formula  symmetry  case  functional  anisotropic Eliashberg Tc with the r2SCAN functional (incl. SOC correction, if any) [K]
LaYIn6  P4/mmm  -  anisotropic Eliashberg theory in r2SCAN  0.9
cubic Ni$_{6}$Pr$_{12}$Ge  Im$\bar{3}$, #204  -  anisotropic Eliashberg theory in r2SCAN  6.9
hexagonal InPdSc  P$\bar{6}$2m, #189  -  anisotropic Eliashberg theory in r2SCAN  0.5
tetragonal ZrSc$_{4}$N$_{5}$  I4/m, #87  spin-orbit: if heavy  anisotropic Eliashberg theory in r2SCAN  0.0
hexagonal Ni$_{2}$ZrYP$_{2}$  P6$_{3}$/mmc, #194  -  anisotropic Eliashberg theory in r2SCAN  0.0
tetragonal Ag$_{2}$Ti  P4/nmm, #129  -  anisotropic Eliashberg theory in r2SCAN  0.1
cubic Rh$_{3}$ScB  Pm$\bar{3}$m, #221  -  anisotropic Eliashberg theory in r2SCAN  0.0
La3ZnO  Cmcm  spin-orbit: if heavy  anisotropic Eliashberg theory in r2SCAN  2.9